Simulation summary

Within DFT (PBEsol), the BaO4(100) surface in #15 (4.9 Å thick film) is found to have an electron work function of 4.52 eV. The (110) surface of Au4Ag5 in I4/mmm (12.2 Å film) was studied in DFT (PBEsol), where its electron work function equals 4.82 eV. the ZnLaSi(110) surface in #109 (6.0 Å thick film) was studied in DFT (PBEsol), where its electron work function equals 3.46 eV. the HfGe2(110) surface in #63 (14.7 Å thick film) was studied in DFT (r2SCAN), where its electron work function equals 3.37 eV. Within DFT (PBEsol), the ZnAu3(11-20) surface in #187 (7.3 Å thick film) is found to have an electron work function of 4.80 eV. Within v2-sregTM, the Pd8SbP2(100) surface in #12 (10.6 Å thick film) is found to have an electron work function of 4.72 eV. the RuCrNb2(110) surface in #123 (6.6 Å thick film) was studied in DFT (PBEsol), where its electron work function equals 4.56 eV. The (10-11) surface of BaGa3 in P63/mmc (10.9 Å film) was studied in HISS+SOC (remark: doubtful: this k-mesh is coarse for a metal), where its electron work function equals 3.54 eV. The (001) surface of RuGeSi in P4/nmm (5.4 Å film) was studied in DFT (r2SCAN), where its electron work function equals 4.95 eV. A (10-10) thin film of Pt (thickness t ≈ 10 Å) was studied in hybrid DFT (HSE06), where its electron work function equals 5.52 eV. Within r2SCAN+SOC, the InHf6N(11-20) surface in #148 (4.2 Å thick film) is found to have an electron work function of 3.64 eV. Within hybrid DFT (HSE06), the LaCa4Se5(100) surface in #139 (8.3 Å thick film) is found to have an electron work function of 2.34 eV. the Al5NiRh6(010) surface in #65 (12.6 Å thick film) was studied in DFT (PBEsol), where its electron work function equals 4.95 eV. Within WC, the (10-10) surface of FeGa2Al6 in P-62m (6.1 Å film) is found to have an electron work function of 4.36 eV. Within hybrid DFT (HSE06), the (11-20) surface of Ti3VCN3 in R3m (7.4 Å film) is found to have an electron work function of 3.31 eV. the MoW4Ta5(101) surface in #123 (12.6 Å thick film) was studied in DFT (PBEsol), where its electron work function equals 4.10 eV. Within DFT (PBEsol), the InPdGd(10-10) surface in #189 (19.7 Å thick film) is found to have an electron work function of 3.27 eV. the Al3Ag4(001) surface in #12 (13.0 Å thick film) was studied in DFT (r2SCAN), where its electron work function equals 4.00 eV. Within HSEsol, the Al3PdSr(100) surface in #107 (13.0 Å thick film) is found to have an electron work function of 3.86 eV. the HgCu2SiSe2Te2(110) surface in #42 (11.8 Å thick film) was studied in DFT (LDA), where its electron work function equals 5.26 eV. the Mo11V(001) surface in #71 (6.6 Å thick film) was studied in DFT (r2SCAN), where its electron work function equals 4.81 eV. Within TM, the TlSbO4(100) surface in #65 (10.3 Å thick film) is found to have an electron work function of 6.94 eV. the Ca8Sr4Ba(110) surface in #12 (5.2 Å thick film) was studied in r2SCAN+SOC, where its electron work function equals 2.60 eV. Within DFT (LDA), the (100) surface of Zr2TiRuN4 in P21/m (10.2 Å film) is found to have an electron work function of 3.76 eV.